At the PBEsol level, MgCo5 [P-62m, no. 189] (remark: without LO-TO splitting) shows a highest zone-center phonon frequency of 376 cm-1.
According to SevenNet-l3i5 (machine-learned potential), TiRuAl4 [Cmmm, no. 65] (remark: without LO-TO splitting) has a highest zone-center phonon frequency of 400 cm-1.
At the PET-OMat-S (machine-learned potential) level, ZnZr3 [P-6m2, no. 187] (remark: without LO-TO splitting) shows a highest zone-center phonon frequency of 170 cm-1.
At the MACE-MPA-0 (machine-learned potential) level, Cd2Zn2S3Te [P3m1, no. 156] (lattice parameters set to Mg2Zn2S3Te values) (remark: without LO-TO splitting) shows a highest zone-center phonon frequency of 328 cm-1.